mcconnellite (CuCrO2) by PBE+D3 → highest phonon frequency as q → 0 including the nonanalytic term 718 cm-1
NaCl-type LaS by rVV10 (remark: the same as without the splitting, since it is a metal in rVV10) → highest phonon frequency as q → 0 including the nonanalytic term 251 cm-1